First-principles data

Calculations on tricarbonyl(trimethylenemethane)ruthenium adsorbed on a full inhibitor layer of ethanol (bound by EtOH + OH* → C2H5O* + H2O; 5.9 per nm²) on a-HfO2 with a surface OH coverage of 6.7 per nm² (1.19 nm² supercell) with optB88-vdW//r2SCAN+rVV10 (remark: not checked against measurements; one patch of a glass that a learned potential made) yield an energy change on adsorption of the intact molecule (negative if bound) of -0.78 eV.
With transition-state theory on optB88-vdW//r2SCAN+rVV10, we obtain for the reaction Ru(EtCp)2 → C14H17Ru* + H* (by C-H scission, on the surface's metal atoms; Ru(EtCp)2 = bis(ethylcyclopentadienyl)ruthenium) at a full inhibitor layer of aniline (bound by aniline → C6H6N* + ½ H2; 3.9 per nm²) on 0.50 ML O/Mo(110) in the (2×1) phase (3-fold hollow sites) (at a gas pressure of 10 Pa, in a 1.82 nm² simulation cell) (remark: not checked against measurements; assumes that the H is carried off; with estimated vibrations) a base-10 logarithm of the per-site net rate in s⁻¹ at 150 °C, assuming no competing reactions of -29.6, a base-10 logarithm of the per-site net rate in s⁻¹ at 250 °C, assuming no competing reactions of -24.1 and a base-10 logarithm of the per-site net rate in s⁻¹ at 350 °C, assuming no competing reactions of -20.4.
With transition-state theory on rev-vdW-DF2//r2SCAN+rVV10, we obtain for H2O adsorbed on a full inhibitor layer of benzenethiol (bound by PhSH → C6H5S* + ½ H2; 1.9 per nm²) on bare (0001) face of ruthenium (at a gas pressure of 10 Pa, in a 1.57 nm² simulation cell) (remark: r2SCAN+rVV10 missed its lab check on layers' densities and losses) a log10(equilibrium coverage) of the molecularly adsorbed species at 250 °C, as a fraction of sites and with reactions neglected of -7.5.
Calculations on the reaction O-H* + Mo(PhEt)2 → O-Mo(PhEt)(PhEt·H)* (Mo(PhEt)2 = bis(ethylbenzene)molybdenum) on dehydrated a-SiO2 (1.4 free OH nm⁻², strained and exposed Si) (1.45 nm² supercell) with r2SCAN+rVV10 (remark: not checked against measurements; one patch of a glass that a learned potential made; the slab has a lower form) yield a reaction energy with the products still adsorbed, referenced to the separated reactants of -0.57 eV.
Calculations on the reaction C4H11O3Si* + H2 → Si(nBu)(OH)3 + H* at a full inhibitor layer of butyltrihydroxysilane (bound by Si(nBu)(OH)3 + NH2* → SiC4H11O3* + NH3; 3.4 per nm²) on a-Si3N4 surface bearing 4.3 NH2 groups and 4.3 NH groups per nm² (at a gas pressure of 10 Pa, in a 1.16 nm² simulation cell) with transition-state theory on ωB97M-V//r2SCAN+rVV10 (remark: r2SCAN+rVV10 missed its lab check on layers' densities and losses; its edge-sharing tetrahedra may be unusually reactive; one patch of a glass that a learned potential made; the slab has a lower form) yield a base-10 logarithm of the per-site net rate in s⁻¹ at 150 °C, assuming no competing reactions of -33.3, a base-10 logarithm of the per-site net rate in s⁻¹ at 250 °C, assuming no competing reactions of -26.5, a base-10 logarithm of the per-site net rate in s⁻¹ at 350 °C, assuming no competing reactions of -21.9 and a base-10 logarithm of the per-site net rate in s⁻¹ at 450 °C, assuming no competing reactions of -18.5.
With transition-state theory on rev-vdW-DF2//r2SCAN+rVV10, we obtain for MoCl5 adsorbed on a full inhibitor layer of isopropanol (bound by iPrOH → C3H7O* + ½ H2; 5.0 per nm²) on clean TiN(100) (1.78 nm² supercell) (remark: not checked against measurements; each molecule is taken to wait as the bound ion; the adsorbed precursor is ionized, so this holds only at about one per cell; with estimated vibrations) an Arrhenius activation energy for molecular desorption (400 °C) of 1.53 eV, a base-10 logarithm of the rate constant for desorption of the intact molecule in s⁻¹ at 250 °C of 2.1, a base-10 logarithm of the rate constant for desorption of the intact molecule in s⁻¹ at 400 °C of 5.4 and a base-10 logarithm of the rate constant for desorption of the intact molecule in s⁻¹ at 550 °C of 7.5.
With r2SCAN+rVV10, we obtain for the reaction C8H20NSi* → CH2* + C7H18NSi* at a full inhibitor layer of (tert-butyl)(dimethylamino)dimethylsilane (bound by SiMe2(tBu)(NMe2) → SiC8H20N* + ½ H2; 2.0 per nm²) on bare (110) face of tungsten (1.48 nm² supercell) a dTS(Si–C) of the bond cleaved in the reaction of 2.17 Å, a lower bound on the magnitude of the imaginary vibrational frequency at the transition state of 139 1/cm and a zero-point correction to the energy barrier (ΔZPE‡) of -0.07 eV.
Calculations on the reaction Hf(NMe2)4 → C8H23HfN4* + H* (by C-H scission, on the surface's metal atoms; Hf(NMe2)4 = tetrakis(dimethylamido)hafnium) at a full inhibitor layer of 3-hexyne (bound by hexyne → C6H9* + ½ H2; 3.2 per nm²), less one molecule per cell, on bare cubic TaN(100), distorted (1.54 nm² cell) with rev-vdW-DF2//r2SCAN+rVV10 (remark: not checked against measurements; an unconfirmed saddle; its electronic state is in doubt; the ideal slab's distortion is peculiar to this cell) yield a transition-state energy referenced to the reactants at infinite separation of 0.20 eV, an energy barrier with respect to the adsorbed state of 1.08 eV and a ΔETS = ETS(with inhibitor) − ETS(without inhibitor), best site on each surface of 3.04 eV.
With transition-state theory on rev-vdW-DF2//r2SCAN+rVV10, we obtain for bis(cyclopentadienyl)cobalt adsorbed on a full inhibitor layer of acetic acid (bound by AcOH → C2H3O2* + ½ H2; 6.8 per nm²) on bare Co(0001) (1.47 nm² cell, gas at 10 Pa) (remark: not checked against measurements; its electronic state is in doubt; with estimated vibrations) a log10(equilibrium coverage) of the molecularly adsorbed species at 250 °C, as a fraction of sites and with reactions neglected of -10.6.
Calculations on the reaction O-H* + InCp → O-In* + CpH (InCp = (cyclopentadienyl)indium) at a full inhibitor layer of aniline (bound by aniline + OH* → C6H6N* + H2O; 4.5 per nm²) on a-Al2O3 with a surface OH coverage of 7.2 per nm² (at a gas pressure of 10 Pa, in a 1.11 nm² simulation cell) with transition-state theory on r2SCAN+rVV10 (remark: not checked against measurements; one patch of a glass that a learned potential made; the slab has a lower form; with estimated vibrations) yield an Arrhenius activation energy at 250 °C, relative to the adsorbed state of 1.86 eV, a log10 of the frequency factor for reaction of the adsorbed molecule in s⁻¹ at 250 °C of 12.5, a log10 of the forward rate constant from the adsorbed state (s⁻¹) at 250 °C of -5.4, a log10 of the reverse rate constant in s⁻¹ at 250 °C of -0.6 and a log10 of the reaction probability at 250 °C of -19.3.
Calculations on bis(ethylcyclopentadienyl)ruthenium adsorbed on a full inhibitor layer of 3-hexyne (bound by hexyne + H* → C6H11*; 2.7 per nm²) on amorphous MoO3 surface bearing 4.1 OH groups per square nanometer, a model of the native oxide on Mo metal (at a gas pressure of 10 Pa, in a 1.46 nm² simulation cell) with transition-state theory on HSE06-D3(BJ)//r2SCAN+rVV10 (remark: not checked against measurements; one patch of a glass that a learned potential made; with estimated vibrations) yield a log10(equilibrium coverage) of the molecularly adsorbed species at 250 °C, as a fraction of sites and with reactions neglected of -8.6.
Calculations on the reaction O-H* + MoCl5 → O-MoCl4* + HCl on Si(100)-(2×1) surface with one OH and one H per dimer and all OH groups aligned on one side of the row (1.18 nm² supercell) with r2SCAN+rVV10 (remark: this method missed its lab check on barriers; a lower, reacted state exists; includes a surface proton's move; other bonds change too) yield an energy barrier with respect to the adsorbed state of 0.78 eV.